perovskite HoScO₃ | r²SCAN | VB1–VB2 splitting 0.05 eV
Sn5Te6 (C2/m) | r2SCAN+rVV10 | reflectivity (450 nm) 60 % | reflectivity (550 nm) 60 % | reflectivity (633 nm) 65 % | reflectivity (650 nm) 65 %
Ba₂PaN₃ (C2/m) | r²SCAN | hole mass mh at 3 degrees from [101̄] 0.46 m₀ | hole effective mass along [101] 1.2 m₀ | effective mass of holes in the b direction 1.4 m₀
Ca₂FeAl₂Si₃O₁₃ (P2₁/m) | r2SCAN+U shifted to the HSE06 gap | computed onset–gap separation (E_onset − E_gap) 0.03 eV | direct absorption edge (α = 10 μm⁻¹) 2.64 eV | direct-transition absorption coefficient α(589 nm) 0.32 per μm | ideal PCE at 0.5 μm absorber thickness (direct transitions only) 16.4 %